[HISS] β-Ga₂O₃, hydrogen interstitial defect neighboring an oxygen interstitial, spin state with total moment 0 μB for defect charge +1 and 1 μB for defect charge 0 (remark: one charge is never the lowest (negative U)): configuration coordinate displacement ΔQ for the +1/0 transition = 5.17 amu^½ Å, largest shift in atomic position between the relaxed +1 and 0 charge states = 0.68 angstrom
[DFT-r2SCAN] an extra Hf atom in amorphous Ta50N32O18, relaxed from the largest voids, mean over sites (remark: this method missed its lab check; a learned potential made the glass; some hops don't start from their lowest state; single hops understate the barrier to diffusion): minimum migration energy for one hop = 1.11 eV, E_sol(TS) of the lowest-barrier hop, ref. bulk Hf = -0.14 eV
[rev-vdW-DF2//r2SCAN+rVV10] amorphous Si3N4 with 4.3 F and 4.3 NH per nm², etch step H(g) → H (on the site's neighbour N), with none of the surface's bonds parted (the first reaction of H• near the Si-N back bond (to *NH) of (*N)2(*NH)SiF), near the site: one N that starts bonded to H at 1.01, Si at 1.69 and Si at 1.71 Å, 1.16 nm² cell (remark: not checked against measurements; its edge-sharing tetrahedra may be unusually reactive; one patch of a glass that a learned potential made; one site of one small amorphous model; the surface is metastable, as it has a lower form): energy of reaction (infinitely separated reactants to product) = -0.83 eV
[DD-r2SCAN] wurtzite AlN in P63mc, Si on Al's site next to Zn on Al's site, in its lowest form at each charge (remark: not checked against measurements): ΔV_rel (q = +1, E_F = E_V) = 0.6 Å3, trace of the relaxation volume tensor for q = +1, E_F at the CBM = 7.7 Å3, formation energy shift per percent of tensile biaxial (001) strain, q = +1, at E_F = E_V = 47 meV/%, strain sensitivity of the defect formation energy under [100] uniaxial tensile stress, signed minimum over orientations (q = +1, Fermi level at VBM) = 11 meV/%, strain coefficient of the formation energy (tension positive) for uniaxial loading along [100] with free lateral relaxation, most positive over orientations, charge +1, Fermi level at E_V = 21 meV/%
[B3LYP-D4/C-PCM] aqueous cleavage of the Si-Si bond of Si(OH)F-Si on an edge of a ten-atom cage cut from silicon and capped with H, as on a (100) face (a cluster model of silicon) by acid hydrolysis with H3O⁺, microsolvated by 3 extra waters, 1 mol/L etchant, associative route (remark: this method missed its lab check; probably too high, as the hydronium must stay beside the bond): Gibbs energy change at 25 °C on going from the structure at the foot of the ωB97M-V barrier to the one at its top = 138.0 kJ/mol
[PBEsol on r2SCAN geometries] Ag interstitial in a-Si₃N₄, E_F halfway between the valence and conduction band edges (remark: not checked against measurements; a learned potential made the glass; the guest binds to a flaw of the glass in some cells): energetically favoured charge state = 1 e
[r2SCAN with HSE06 band edges] ordered Ga₀.₂₅Al₀.₇₅P in P-43m, substitutional silver impurity at the aluminum site, ordered phase of the alloy, optimal growth conditions for incorporation, chemical potentials of 0 eV (Ag) and -1.42 eV (Al) relative to their elemental references (remark: not checked against measurements): formation energy at the VBM for charge state +1 = 1.91 eV, formation energy at the VBM for charge state 0 = 2.21 eV, formation energy at the VBM for charge state -2 = 4.45 eV
[HISS] an O vacancy with added 2 Cl near the interface of SiO2 on Si(001) (model 2), 0.8 Å into the Si from interface 1 (remark: one site in one model; includes a wider rearrangement of the stack; not checked against measurements): ΔE_pass (molecular Cl₂ reference, E_F at Si midgap, negative if exothermic) = -2.89 eV, passivation reaction energy (negative if exothermic) from 2 HCl, releasing H2 (Fermi level at mid-gap of Si) = -0.85 eV
[DFT-r2SCAN] PtAl₂ in Fm-3m, substitutional zirconium impurity at the aluminum site (remark: not checked against measurements): heat of solution of zirconium (references: bulk Zr and bulk Al) = 0.47 eV
[harmonic transition-state theory on RPBE//rev-vdW-DF2] reaction CuCl* → Cu* + Cl* on Al-terminated θ-CuAl2(001) precovered with 19.2 H per nm², cell cross-section 1.46 nm^2 (remark: the barrier may be too high, as the path starts above the reactants' lowest state; the saddle has no imaginary mode on a rigid slab; the surface itself rearranges; the layer rearranges into a higher form than its reference, and a lower one may exist; the saddle is mainly another motion than the bond's breaking): log10(k_f/s⁻¹) at 200 °C = 3.4, log10(k_f/s⁻¹) at 300 °C = 4.9, log10(k_f/s⁻¹) at 400 °C = 6.0, log10 of the reactive sticking probability at 300 °C, assuming no blocking by the layer = 0.0
[optB88-vdW//rev-vdW-DF2] AlCl3 adsorbed on Al-terminated RuAl(100) precovered with 2.5 Me-amd per nm², 1.61 nm² cell, Me-amd: N,N'-dimethylacetamidinate (remark: the same calculation in rev-vdW-DF2 missed its lab check on clean surfaces; the layer rearranges into a higher form than its reference, and a lower one may exist): adsorbate binding energy (negative = attractive) = -2.52 eV
[r2SCAN+rVV10] Ru(0001), with a quarter layer of O in hcp hollows (2×2), band of the antisymmetric C-H stretch of CH3 bonded to N (the highest in wavenumber of 3 such; 9 modes per cell) at the reacting site after the step Hf(NMe2)4 → Hf(NMe2)3* + NMe2*, 1.0 nm² cell (remark: the product may have lower forms): ⟨d⟩ of the stretching bonds = 1.094 angstrom, longitudinal interatomic force constant (Cartesian IFC) of the bond = 29.4 eV/Å²
[HSE06 ΔSCF on r2SCAN+rVV10 geometries] hydroxylated wurtzite-phase ZnO(10-10) carrying 3.0 terminal and 3.0 bridging OH with 3.0 co-adsorbed H₂O per nm², surface O atom (bonded to Zn, and to Ti of the adsorbate; accepting an H bond from O; 0.1 Å below the adsorbate-free surface's top heavy atom) beside the adsorbed product of the step O-H* + TiCl4 → O-TiCl3* + HCl, adsorbed at an areal density of 0.75/nm² (remark: its lab check passed, but had no case like this; the product may have lower forms): E_B(O 1s) (adsorbate-free surface E_vac = 0, calibrated to one experimental line) = 534.99 eV, O 1s relative binding energy (substrate line set to zero) = 0.04 eV
[HSE06 on r2SCAN+rVV10 geometries] Hf₀.₅Zr₀.₅O₂ (polar orthorhombic Pca2₁) doped with Zn on 3.12% of the cation sublattice and charge-balanced by vacancies on 1.56% of O sites, (001) layer under equibiaxial strain of +2%, one Zr₁₆Hf₁₅ZnO₆₃ special quasi-random cell, domain-wall-free switching with interchange of spacer and polar sublayers: computed electronic band gap (at the transition state) = 5.1 eV
[transition-state theory on r2SCAN+rVV10] α-quartz SiO₂(10-10) surface with 7.6 vicinal Si-OH groups per nm², etch step (*O)3Si(OH) + HF(g) + H2O(g) → (*O)2SiF(OH) + *OH + H2O(g) (HF breaking the Si-O back bond, with H2O as the proton's relay), supercell cross-section 1.31 nm² (remark: this method missed its lab check on barriers; a higher saddle may lie on the way): common logarithm of the rate coefficient in s⁻¹ for crossing the barrier from the adsorbed state at 25 °C = -19.8, common logarithm of the rate coefficient in s⁻¹ for crossing the barrier from the adsorbed state at 250 °C = -6.1, common logarithm of the rate coefficient in s⁻¹ for crossing the barrier from the adsorbed state at 600 °C = 1.2
[RPBE on r2SCAN geometries] TaSi₂ in P6₂22, Rh in solid solution, element-rich limits at μ_i = μ_i(pure element) or where a vacancy formation energy reaches zero, other compounds neglected (remark: not checked against measurements): equilibrium activation energy for diffusion by the interstitial mechanism, relative to its most stable site (Ta-rich limit) = 4.04 eV, equilibrium activation energy for diffusion by the interstitial mechanism, relative to its most stable site (Si-rich limit) = 4.34 eV